First-principles data

We ran DFT-PBEsol on WMoO6 (space group P4/nmm) (+0.5% biaxial strain in the (110) plane) (remark: doubtful) and found that its theoretical band gap is 0.26 eV.